First-principles data

Cu2ScYTe4 (P2/m, monoclinic) by WC (remark: doubtful: the gap is so narrow that the bands may be crossed or inverted) -> computed band gap 0.10 eV